Calculated properties

crystal; system; method; remark; result
the reaction SiH3N(CH3)2* → SiH2N(CH3)2* + H* on Ni/Si-terminated NiSi(111) precovered with 1.9 (EtCp) per nm²; 1.54 nm² cell; rev-vdW-DF2; "this method missed its lab check on clean surfaces' barriers; the saddle has no imaginary mode on a rigid slab; the saddle is mainly another motion than the bond's breaking"; activation barrier from the adsorbed reactant 0.11 eV
elementary step *MoOBr₄ → *MoBr₄ + *O on tetragonal-phase MoSi₂(110) with mixed Mo/Si termination; -; optB88-vdW//rev-vdW-DF2; the same calculation in rev-vdW-DF2 missed its lab check; "activation barrier from the adsorbed reactant 0.70 eV; energy of the transition state relative to the gas-phase reactant -4.82 eV"
SiFI(ads) → SiI(ads) + F(ads) on CoSi₂(110) with mixed Co/Si termination; -; rev-vdW-DF2; this method missed its lab check; activation barrier from the adsorbed reactant 0.83 eV
scission of Al(CH₃)F₂* into AlF₂* and CH₃* on Al-terminated ZrAl₃ (110) in the D0₂₃ (ZrAl3-type) structure; -; RPBE//rev-vdW-DF2; -; "activation barrier from the adsorbed reactant 0.44 eV; energy of the transition state relative to the gas-phase reactant -0.92 eV"
reaction Al(CH₃)I* → AlI* + CH₃* on Al/Cu-terminated η2-CuAl(001) (axes b < c < a); -; optB88-vdW//rev-vdW-DF2; the same calculation in rev-vdW-DF2 missed its lab check; activation barrier from the adsorbed reactant 0.61 eV
O abstraction from HCHO* forming CH₂* and O* on Mo(110) functionalized with 2.3 acac per nm²; 1.75 nm² cell, acac: acetylacetonate; optB88-vdW//rev-vdW-DF2; "the same calculation in rev-vdW-DF2 missed its lab check on clean surfaces' barriers; the layer has a lower arrangement that the search missed"; activation barrier from the adsorbed reactant 0.50 eV
SiH₂Cl₂* dissociation into SiHCl₂* and H* on the Si-terminated (112) surface of tetragonal WSi₂ with 18.5 preadsorbed W atoms per nm²; supercell area of 1.24 nm²; rev-vdW-DF2; "this method missed its lab check on clean surfaces' barriers; the surface itself rearranges; an adsorbed state may be short-lived; it may split as it lands; the layer is metastable; only an estimate, as no saddle converged; a reactant or product has no intact minimum; further bonds break past the saddle"; activation barrier from the adsorbed reactant 0.07 eV
reaction Rh(cod)(Cp)* → Rh(cod)* + (Cp)* on Rh(111) precovered with 7.6 CO per nm²; 1.57 nm² cell, cod: 1,5-cyclooctadiene; r²SCAN+rVV10//rev-vdW-DF2; "the same calculation in rev-vdW-DF2 missed its lab check on clean surfaces' barriers; the path may rise further; only an estimate, as no saddle converged; the slab's lower magnetic state isn't used"; activation barrier from the adsorbed reactant 0.37 eV
reaction IrCp(CO)2* → Ir(cyclo[CCHCHCHCH])(CO)2* + H* on Ir(111) precovered with 7.4 O per nm²; supercell area of 1.61 nm²; r²SCAN+rVV10//rev-vdW-DF2; "the same calculation in rev-vdW-DF2 missed its lab check on clean surfaces' barriers; the barrier may be far too high, as the path may not begin at the reactant's lowest pose"; "activation barrier from the adsorbed reactant 1.55 eV; energy of the transition state relative to the gas-phase reactant -1.33 eV"
CH₃NCH* → CH₂NCH* + H* on Si-terminated IrSi(011) (b < a < c) with 7.6 Si nm⁻² preadsorbed; supercell area of 1.57 nm²; optB88-vdW//rev-vdW-DF2; "the same calculation in rev-vdW-DF2 missed its lab check on clean surfaces' barriers; the surface itself rearranges"; "activation barrier from the adsorbed reactant 1.13 eV; reverse activation barrier from the separately adsorbed products 0.83 eV; energy of the transition state less that on the clean surface, both relative to the gas -1.09 eV"
reaction Hf(CH3O)(MeCp)2(NH)* → Hf(MeCp)2(NH)* + CH3O* on Hf/N-terminated HfN(100); -; rev-vdW-DF2; "this method missed its lab check; the barrier may be too low, as DFT didn't follow the whole path"; activation barrier from the adsorbed reactant 1.30 eV
the reaction CHCCHCC* → CHCCCC* + H* on Al/Ru-terminated RuAl(110); -; RPBE//rev-vdW-DF2; -; activation barrier from the adsorbed reactant 1.52 eV